Simulation summary

According to MACE-MPA-0 (machine-learned potential), CaFeOS (space group Cmc21) has a shear modulus (VRH average) of 22.46 GPa, a Hill Young's modulus E_H of 58.96 GPa, a highest Γ-point phonon frequency of the simulation cell of 478.5 1/cm, a Poisson's ratio (Hill) of 0.312, a v_L (polycrystal) of 5.082 km s⁻¹ and an isotropic aggregate V_S of 2.654 km s⁻¹.
At the SevenNet-0 (machine-learned potential) level, PbSn2ZnTe4 (space group Pmm2) shows a formation enthalpy of -0.30 eV/atom.
According to PBEsol, MgHg2S3 (space group Cm) (Cm configuration) has an average volume per atom of 24.5 Å³ per atom.
At the MS-B86bl level, MnZn2InN (space group P4/mmm) (remark: doubtful: it includes the strain energy of another functional's geometry) shows a formation enthalpy of 0.26 eV/atom.
At the r²SCAN level, BaSi2 (space group P4332) shows a unit cell dimension a of 6.736 Å, a ρ of 4.205 g/cm³, a mean distance to the closest neighbouring atom of 2.765 Å, a shortest Si–neighbor distance in the first coordination shell of 2.450 Å and a distance from Si to its farthest first-shell neighbor of 2.450 Å. In experiments on it, a = 6.715 Å (SrSi2 type). In experiments on BaSi2 (orthorhombic BaSi2 type, Pnma), the density is 3.54 g/cm³.
According to MACE-MPA-0 (machine-learned potential), Hf3NiRh2 (space group P4/mmm) has a stiffness matrix element C44 of 46.65 GPa, a Poisson's ratio (Hill) of 0.390, a v_L (polycrystal) of 3.983 km s⁻¹, an isotropic aggregate V_S of 1.694 km s⁻¹ and a Debye temperature from elastic constants of 221.6 K.
At the r²SCAN level, AgCuHgSnSe4 (space group Ama2) shows a ρ of 6.323 g/cm³, a mean distance to the closest neighbouring atom of 2.497 Å, a unit cell dimension a of 8.268 Å, a unit-cell parameter b of 8.251 Å and a length of lattice vector c of 12.42 Å.
At the PET-OMat-S (machine-learned potential) level, ZrIr2Si (space group Cmcm) shows a formation enthalpy of -0.95 eV/atom.